{"formula": "α-cristobalite SiO₂(101) surface with 4.9 single silanol groups per nm²", "case": "V atom (in ClHO2V; bonded to 2 O and Cl, and to O of the surface) of the adsorbed product of the step O-VOCl2* + H2O → O-VOCl(OH)* + HCl (earlier: VOCl3 binds at O-H and loses Cl as HCl), surface coverage 0.61 nm⁻²", "xc": "r2SCAN ΔSCF on r2SCAN+rVV10 geometries", "remark": "its lab check passed, but had no case like this; its calibration, in a metal, may not carry over; the product may have lower forms; less sure, as electrons probably drifted into a level that the hole pulls down; less sure for a transition metal in a compound", "core-level V 2p3/2 binding energy (from the vacuum level of the adsorbate-free surface, calibrated to one measured line) [eV]": 523.49}